First-principles data

formula  space group  functional  spectral width of the hyperbolic regime [eV]  mean imaginary part of the interband dielectric function from 800 to 2500 nm
Mg3Ag6Ga2  C2/m  r²SCAN  0.00  51
La8SiZn2  C2/m  r²SCAN  0.00  55
Al6ScY5  Immm  r²SCAN  0.00  22
GeRuSc2  P4/mmm  r²SCAN  0.00  28
SSe2Te3Y6  C2/m  r²SCAN+rVV10  0.00  22
Sr2Pd3CuGa4  P-4m2  r²SCAN  0.00  41
B6Ta5  Cmmm  r²SCAN  0.00  39
Ba2GaIn3Pd4  P-4m2  r²SCAN  0.00  39
TaNbMo4  Cmmm  r²SCAN  0.00  39
BaPtZnSn2  P4/nmm  r²SCAN  0.00  26
TiTa4Nb  P-3m1  r²SCAN  0.00  35
GeLaNi2  Pmma  r²SCAN  0.00  38
Pt2SnSr2  C2/c  r²SCAN  0.00  23
YRhPt2  P4/mmm  r²SCAN  0.00  31
CaAgAu2Zn4  R-3m  r²SCAN  0.00  37
Ga4LaY3  P4/mmm  r²SCAN  0.00  28
RuTaZr2  Imm2  r²SCAN  0.00  39
CuNTi2  Cmcm  r²SCAN  0.00  39
HfPd3Sc2  Cmmm  r²SCAN  0.00  22
Nb7Ru  I4/mmm  r²SCAN  0.00  55
Au6Ge3Sr2  P-62m  r²SCAN  0.00  34
AgTi2Zn  P4mm  r²SCAN  0.00  39
IrRh2Sc4  R-3m  r²SCAN  0.00  34
HfZr4  Imma  r²SCAN  0.00  44